tungsten dioxydiiodide (No. 139) was studied in HSE06 with spin-orbit coupling, where its band gap by HSE06 with spin-orbit coupling equals 0.00 eV, its inversion energy by HSE06 (negative if inverted) equals -0.45 eV and its topological band gap by HSE06 equals 0.00 eV.

Within HSE06 with spin-orbit coupling, BiTaMo2S6 (No. 12) is found to have a band gap by HSE06 with spin-orbit coupling of 0.07 eV and a topological band gap by HSE06 of 0.07 eV.

KAgPo (No. 129) was studied in HSE06 with spin-orbit coupling, where its band gap by HSE06 with spin-orbit coupling equals 0.06 eV, its inversion energy by HSE06 (negative if inverted) equals 0.06 eV and its topological band gap by HSE06 equals 0.00 eV.

anti-Ruddlesden-Popper Ba4Bi2O was studied in HSE06 with spin-orbit coupling, where its band gap by HSE06 with spin-orbit coupling equals 0.52 eV, its inversion energy by HSE06 (negative if inverted) equals 0.52 eV and its topological band gap by HSE06 equals 0.00 eV.

CaAgBi (No. 189) was studied in HSE06 with spin-orbit coupling, where its band gap by HSE06 with spin-orbit coupling equals 0.08 eV.

RaPbO3 (No. 221) was studied in HSE06 with spin-orbit coupling, where its band gap by HSE06 with spin-orbit coupling equals 0.00 eV and its inversion energy by HSE06 (negative if inverted) equals -0.58 eV.

Within HSE06 with spin-orbit coupling, Y4Ge2C (No. 139) is found to have a band gap by HSE06 with spin-orbit coupling of 0.00 eV.

Within HSE06 with spin-orbit coupling, SnSbTe (No. 164) is found to have a band gap by HSE06 with spin-orbit coupling of 0.03 eV and an inversion energy by HSE06 (negative if inverted) of -0.79 eV.

CsCdBi (No. 194) was studied in HSE06 with spin-orbit coupling, where its band gap by HSE06 with spin-orbit coupling equals 0.48 eV and its topological band gap by HSE06 equals 0.48 eV.

Within HSE06 with spin-orbit coupling, SrLaI4 (C2/c) is found to have a band gap by HSE06 with spin-orbit coupling of 0.00 eV and a topological band gap by HSE06 of 0.00 eV.

Within HSE06 with spin-orbit coupling, Sb2PoTe2 (No. 164) is found to have a band gap by HSE06 with spin-orbit coupling of 0.11 eV, an inversion energy by HSE06 (negative if inverted) of -0.11 eV and a topological band gap by HSE06 of 0.11 eV.

Within HSE06 with spin-orbit coupling, Ba3Sn2Te2 (No. 166) is found to have a band gap by HSE06 with spin-orbit coupling of 0.09 eV, an inversion energy by HSE06 (negative if inverted) of -0.28 eV and a topological band gap by HSE06 of 0.00 eV.